1. monoclinic Rb2Te5 [C2/m]: r²SCAN+rVV10 shifted to the HSE06 gap direct absorption coefficient at 589 nm 29 per μm
2. trigonal BaRhSbO6 [P312]: r²SCAN shifted to the HSE06 gap direct absorption coefficient at 589 nm 13 per μm
3. a-Sc2O3/Ge stack: r2SCAN (remark: a learned potential made the glass; this method failed its lab check) density of the dielectric 3.718 g/cc, ε_∞ of the gate dielectric 4.258
4. tetragonal MnZnSn4 [I4/mcm]: r²SCAN + spin-orbit coupling orbital moment of Mn for c-axis magnetisation 0.032 Bohr magnetons, m_L(Mn) with spins along the a direction 0.034 Bohr magnetons
5. monoclinic La4IrPd [C2/c]: r2SCAN Ir-site V_zz -28.9 ×10²¹ V/m², asymmetry parameter of the electric field gradient at Ir 0.58, Ir NQCC (absolute value) 571 MHz, maximum iridium nuclear quadrupole resonance (NQR) frequency 301 MHz
6. monoclinic CdZn2Se3 [Cc]: r²SCAN+rVV10 Cd root mean square displacement (1D RMSD) at 298 K 0.130 Å, Zn root mean square displacement (1D RMSD) at 298 K 0.119 Å, Se root mean square displacement (1D RMSD) at 298 K 0.106 Å
7. orthorhombic Ba2BN2F [Pnma], T/K = 300: r2SCAN κ_ph 2.0 W m⁻¹ K⁻¹, lattice contribution to thermal conductivity in the isotopically pure limit 2.1 W m⁻¹ K⁻¹, phonon thermal conductivity for a grain size of 100 nm 1.6 W m⁻¹ K⁻¹, phonon thermal diffusivity 1.2 mm²/s, heat-capacity-weighted anharmonic phonon linewidth as a percentage of frequency 3.0
8. trigonal CeYCu2Si2 [P-3m1]: r2SCAN Cu 3d PDOS per atom integrated over occupied states 9.7, mean energy of the filled copper 3d states measured from the Fermi level -3.50 eV, Si 3p PDOS per atom integrated over occupied states 3.3, mean energy of the filled silicon 3p states measured from the Fermi level -2.39 eV
9. trigonal ZrNb3Co8 [P3m1]: r²SCAN + spin-orbit coupling orbital moment of Zr for c-axis magnetisation -0.024 Bohr magnetons, m_L(Zr) with spins along the a direction -0.027 Bohr magnetons
10. hexagonal UIrB3 [P63/mmc], 193Ir Mössbauer spectrum: r2SCAN quadrupolar splitting for Ir 0.66 mm/s, Ir-site V_zz 4.28 ×10²¹ V/m², asymmetry parameter of the electric field gradient at Ir 0.00
11. Bi2Te3/MoS2 heterobilayer: r²SCAN+rVV10 with HSE06 band edges CBO (top layer − the bottom layer) -1.024 eV
12. SrRh2GeAs [I4mm]: r2SCAN E_hull 4 meV atom⁻¹
13. monoclinic Li4SeO5 [C2/c], oxygen self-interstitial, defect formation energy minimized over growth conditions: r²SCAN with HSE06 band edges (remark: further charges may be stable) defect formation energy at the valence band maximum (q = +2) 0.85 eV, defect formation energy at the valence band maximum (q = +1) 1.22 eV
14. monoclinic AuSb4 [P21/c], 197Au Mössbauer spectrum: r²SCAN+rVV10 quadrupolar splitting for Au 1.21 mm/s, Au-site V_zz 10.2 ×10²¹ V/m², asymmetry parameter of the electric field gradient at Au 0.84
15. tetragonal Zr4Ag3Au [P4mm]: r2SCAN Au-site V_zz -15.0 ×10²¹ V/m², asymmetry parameter of the electric field gradient at Au 0.00, Au NQCC (absolute value) 199 MHz, maximum gold nuclear quadrupole resonance (NQR) frequency 99.4 MHz
16. tetragonal Zn2MnWN4 [I-42m]: r²SCAN + spin-orbit coupling orbital moment of Mn for c-axis magnetisation 0.002 Bohr magnetons, orbital magnetic moment of manganese with spins along [110] 0.000 Bohr magnetons
17. tetragonal Sc2Cu2In [P4/mbm]: r2SCAN ħω of the lowest plasmon 13.11 eV
18. monoclinic SrGa2Bi2 [P2/m]: r²SCAN+rVV10 N(E_F) with SOC 0.007 per eV per atom
19. Aurivillius-phase Bi2W2O9 [Pbcn], chlorine on the oxygen site, 8d site (0.09, 0.47, 0.99), growth conditions most favorable to the defect: r²SCAN with HSE06 band edges defect formation energy at the valence band maximum (q = +1) -0.73 eV
20. tetragonal CaO2 [I4/mmm], electrons: HSE06 + spin-orbit coupling S at carrier concentration 1e+18 cm⁻³ and T = 900 K -738 μV K⁻¹, S at carrier concentration 1e+19 cm⁻³ and T = 900 K -541 μV K⁻¹, S at carrier concentration 1e+20 cm⁻³ and T = 900 K -352 μV K⁻¹, S at carrier concentration 1e+21 cm⁻³ and T = 900 K -204 μV K⁻¹
21. YCo2RuC [P4/mmm]: r²SCAN + spin-orbit coupling magnetocrystalline anisotropy coefficient -0.87 MJ/m³, MAE -0.17 meV per magnetic atom
22. Suzuki-type Na6MnCl8: r²SCAN + spin-orbit coupling orbital moment of Mn for c-axis magnetisation 0.005 Bohr magnetons, m_L(Mn) with spins along the a direction 0.005 Bohr magnetons
23. tetragonal Ca5Pt2Ga [I4/mcm]: r2SCAN Pt-site V_zz -18.7 ×10²¹ V/m², asymmetry parameter of the electric field gradient at Pt 0.08
24. diamond cubic Si [Fd-3m], interstitial As: DD-RSH-CAM (+/0) charge transition level above the VBM 0.46 eV, (+/0) charge transition level below the CBM 0.62 eV, (0/-) charge transition level above the VBM 0.85 eV, (0/-) charge transition level below the CBM 0.24 eV
25. W48Zr38Al14 amorphous alloy: r2SCAN (remark: a learned potential made the glass) E-modulus 105.876 GPa
26. cubic C [Fd-3m], phosphorus–phosphorus complex (P_C–P_C): r2SCAN association energy ((P_C-P_C) (q = +2) from P_C (q = +1) + P_C (q = +1), positive = bound) -2.69 eV
27. monoclinic Ag2InGaTe2Se2 [C2]: r²SCAN+rVV10 root-mean-square displacement of selenium atoms along a at 298 K 0.132 Å, rms vibrational amplitude of Se in the b direction at 298 K 0.148 Å, 298 K rms displacement ⟨u_c²⟩^(1/2) of selenium atoms 0.135 Å
28. Y3Mg3IrPdCu [P-6]: r2SCAN ħω of the lowest plasmon 12.26 eV, width of the hyperbolic region 0.00 eV
29. BaAu4Al4 [P42/nmc]: r2SCAN Au-site V_zz -16.7 ×10²¹ V/m², asymmetry parameter of the electric field gradient at Au 0.01
30. hexagonal YZnGe [P63/mmc], holes: r²SCAN + spin-orbit coupling (remark: The undoped crystal's own electrons and holes change the coefficient by 10 μV/K or more up to 10²¹ per cm³ at 300 K, up to 10²¹ at 600 K and up to 10²¹ at 900 K, and the second set's often at heavier doping and lower temperature too. Those values, of which some even have their sign reversed, hang on the overlap, and on giving electrons and holes the same relaxation time. r2SCAN can close a real gap. HSE06 gives these bands no gap) S at carrier concentration 1e+20 cm⁻³ and T = 600 K -15 μV K⁻¹
31. rhombohedral PuNCl [R-3m]: r²SCAN+rVV10 Pu 6d PDOS per atom integrated over occupied states 1.6, occupied Pu 6d band center relative to the valence band maximum -3.39 eV, Pu 5f PDOS per atom integrated over occupied states 4.9, occupied Pu 5f band center relative to the valence band maximum -1.29 eV, N 2p PDOS per atom integrated over occupied states 3.7, occupied N 2p band center relative to the valence band maximum -2.62 eV
32. tetragonal scheelite BiVO4 [I41/a], vanadium-on-bismuth antisite defect, defect formation energy minimized over growth conditions: r²SCAN with HSE06 band edges defect formation energy at mid-gap 1.69 eV